| Formula | System | Functional | Remark | Result |
|---|---|---|---|---|
| α-cristobalite SiO2(101) with 4.9 Cl per nm² | surface Si atom (bonded to 3 O, and to O of the adsorbate; 2.4 Å below the adsorbate-free surface's top heavy atom) beside reacted O3 (turned into ClO3 (with Cl from the slab, on Si)), coverage 0.61 per nm² | PBEsol ΔSCF on r²SCAN+rVV10 geometries | its lab check passed, but had no case like this; other products may be lower | core-level Si 2p3/2 binding energy (from the vacuum level of the adsorbate-free surface, calibrated to one measured line) 108.69 eV; core-level Si 2p3/2 binding-energy shift (relative to the substrate's own line) -0.09 eV |
| Si0.5Ge0.5(100)-(2×1), with one H on each dimer atom | surface Si atom (bonded to 3 Ge, and to Ti of the adsorbate; level with the adsorbate-free surface's top heavy atom) beside the adsorbed product of the step Si-H* + TiCl4 → Si-TiCl3* + HCl, coverage 0.82 per nm² | PBEsol ΔSCF on r²SCAN+rVV10 geometries | its lab check passed, but had no case like this; one random arrangement of the alloy; the product may have lower forms | core-level Si 2p3/2 binding energy (from the vacuum level of the adsorbate-free surface, calibrated to one measured line) 103.87 eV; core-level Si 2p3/2 binding-energy shift (relative to the substrate's own line) -0.21 eV |
| a-Si₃N₄ terminated by F (4.3 nm⁻²) and NH (4.3 nm⁻²) | surface Si atom (bonded to 4 N, and to O of the adsorbate; 1.6 Å below the adsorbate-free surface's top heavy atom) beside intact adsorbed MeOH, coverage 0.86 per nm² | PBEsol ΔSCF on r²SCAN+rVV10 geometries | its lab check passed, but had no case like this; one small patch, and a learned potential made the glass; the surface is metastable, as it has a lower form | core-level Si 2p3/2 binding energy (from the vacuum level of the adsorbate-free surface, calibrated to one measured line) 106.98 eV; core-level Si 2p3/2 binding-energy shift (relative to the substrate's own line) 0.12 eV |
| (2×1)-reconstructed Si(100) surface with one Si–OH and one Si–H per dimer, all Si–OH on the same side of the row | surface Si atom (bonded to H and 2 Si, and to C of the adsorbate; 1.4 Å below the adsorbate-free surface's top heavy atom) beside reacted HCHO (inserted into a surface Si-Si bond), coverage 0.85 per nm² | PBEsol ΔSCF on r²SCAN+rVV10 geometries | the surface is metastable, as it has a lower form; other products may be lower | core-level Si 2p3/2 binding energy (from the vacuum level of the adsorbate-free surface, calibrated to one measured line) 104.08 eV; core-level Si 2p3/2 binding-energy shift (relative to the substrate's own line) 0.37 eV |
| bare C54-TiSi2(001) | surface Si atom (bonded to 4 Ti and Si, and to C of the adsorbate; level with the adsorbate-free surface's top heavy atom) beside intact adsorbed CF, coverage 0.64 per nm² | r²SCAN ΔSCF on r²SCAN+rVV10 geometries | its lab check passed, but had no case like this; the thin slab distorts; the surface is metastable, as it has a lower form; at best metastable, as a reacted form is lower | core-level Si 2p3/2 binding energy (from the Fermi level, calibrated to one measured line) 99.33 eV; core-level Si 2p3/2 binding-energy shift (relative to the substrate's own line) 0.35 eV; initial-state part of the Si 2p3/2 shift (relative to the substrate's own line) 0.29 eV; final-state (screening) part of the Si 2p3/2 shift (relative to the substrate's own line) 0.06 eV |